formula	symmetry	theory	remark	result
Rb2PbO3	Cmc21	r2SCAN	signs depend on the cell's orientation	piezoelectric modulus d15 19.3 pC/N; piezoelectric modulus d24 -5.3 pC/N; piezoelectric modulus d31 14.1 pC/N; piezoelectric modulus d32 -18.8 pC/N; piezoelectric modulus d33 6.6 pC/N
SrAsO3	P1	r2SCAN	signs depend on the cell's orientation	piezoelectric modulus d21 -8.0 pC/N; piezoelectric modulus d22 15.3 pC/N; piezoelectric modulus d23 -5.0 pC/N; piezoelectric modulus d24 0.7 pC/N; piezoelectric modulus d25 4.8 pC/N; piezoelectric modulus d26 -4.5 pC/N
tetragonal Al1 N1 Nd2 O3	No. 107	r2SCAN	signs depend on the cell's orientation	piezoelectric modulus d15 4.9 pC/N; piezoelectric modulus d31 -3.3 pC/N; piezoelectric modulus d33 9.3 pC/N
orthorhombic Al5 P3 Se3	No. 25	r2SCAN	signs depend on the cell's orientation	piezoelectric modulus d15 1.6 pC/N; piezoelectric modulus d24 4.9 pC/N; piezoelectric modulus d31 0.2 pC/N; piezoelectric modulus d32 1.0 pC/N; piezoelectric modulus d33 -0.4 pC/N
ZnAl2S4	I-42m	r2SCAN	signs depend on the cell's orientation	piezoelectric modulus d14 -3.3 pC/N; piezoelectric modulus d36 -3.1 pC/N
Bi14Mo5O36	C2	r2SCAN	signs depend on the cell's orientation	piezoelectric modulus d14 7.4 pC/N; piezoelectric modulus d16 7.8 pC/N; piezoelectric modulus d21 4.2 pC/N; piezoelectric modulus d22 7.5 pC/N; piezoelectric modulus d23 -2.4 pC/N; piezoelectric modulus d25 -2.4 pC/N
monoclinic B2 Ba1 S4	No. 9	r2SCAN	signs depend on the cell's orientation	piezoelectric modulus d31 3.8 pC/N; piezoelectric modulus d32 -7.2 pC/N; piezoelectric modulus d33 11.1 pC/N; piezoelectric modulus d35 21.9 pC/N
triclinic Nb3 O24 Sc11	No. 1	r2SCAN	signs depend on the cell's orientation	piezoelectric modulus d11 -0.5 pC/N; piezoelectric modulus d12 0.3 pC/N; piezoelectric modulus d13 0.6 pC/N; piezoelectric modulus d14 -4.6 pC/N; piezoelectric modulus d15 -0.4 pC/N; piezoelectric modulus d16 1.9 pC/N